First-principles data

Q: What does HSE06 give for Ta3MoVSe10 (No. 160)?
A: The largest atomic spin magnetic moment is 1.313 μB.

Task: estimate the PBEsol+DMFT result for Hf2Ni2AlAs (No. 122).
Answer: computed bandgap 0.37 eV

Q: What does HSE12s give for TaTi2O6(11-20) surface (No. 162) (7.4 Å slab) (remark: doubtful: this k-mesh is coarse for a metal)?
A: The work function is 3.95 eV.

Task: estimate the PBEsol result for a neutral missing Ni atom (next to 3 Sc and 6 Sn) in ScNiSn (No. 189) (27-atom host supercell).
Answer: density of states within about 0.4 eV of the Fermi energy 0.458 states/eV per atom